Computed values

When K2CaSnO4 (No. 12) is calculated with r²SCAN, the E_form is -2.15 eV atom⁻¹.

When HoTl3 (No. 221) is calculated with GGA-PBE (remark: 4f levels left out), the computed energy band gap is 0.00 eV.

We ran GGA-PBE on CsTlTe2 (No. 140) and found that its E_form is -0.54 eV atom⁻¹.

When AgAsCl (No. 164) is calculated with r²SCAN+rVV10, the magnetic moment is 0.00 μB/atom.

When La2Hf3N6 (No. 139) is calculated with r²SCAN, the bulk modulus K is 175 GPa.

When LuAlWO6 (No. 149) is calculated with HSE, the magnetic moment is 0.00 μB/atom.

We ran r²SCAN+rVV10 on Tl4SnSe3S (No. 9) and found that its mean atomic volume is 30.1 Å³ per atom.

We ran r²SCAN+rVV10 on Li2BaSiSe4 (No. 121) and found that its theoretical density is 4.14 g/cm3, its formation energy ΔEcp relative to the most competing phases is -17 meV atom⁻¹ and its cohesion energy is 4.06 eV atom⁻¹. In the lab, it shows a density of 4.16 g/cm³ (tetragonal, calculated from X-ray cell).

We ran r²SCAN on Ni5Sb (No. 189) and found that its mean atomic volume is 11.8 Å³ per atom.

We ran r²SCANh on GaTeI (No. 58) and found that its computed Eg (direct) is 2.46 eV, its theoretical density is 4.74 g/cm3 and its formation energy ΔEcp relative to the most competing phases is -31 meV atom⁻¹. Experimentally, GaTeI (phase not stated) has a density of 4.75 g/cm³.

We ran GGA-PBE on LaScHfO5 (C2/c) and found that its theoretical density is 5.95 g/cm3, its formation energy ΔEcp relative to the most competing phases is 123 meV atom⁻¹ and its cohesion energy is 7.21 eV atom⁻¹.

We ran r²SCAN+rVV10 on Zr3N3SCl (No. 166) and found that its interlayer slip barrier per unit area is 1.09 meV/Å² and its interlayer slip barrier (harder-to-shear interface if there are two) is 1.09 meV/Å².

When CuCdBS3 (Cc) is calculated with HSEsol, the E_form is -0.54 eV atom⁻¹.

When PdTeS (No. 2) is calculated with r²SCAN+rVV10, the theoretical density is 6.34 g/cm3 and the cohesion energy is 3.59 eV atom⁻¹.

We ran HSE on Tl2BaCr2O8 (No. 166) and found that its computed Eg (direct) is 3.38 eV.

We ran GGA-PBE on Zr2AsO2 (No. 194) and found that its magnetic moment is 0.00 μB/atom.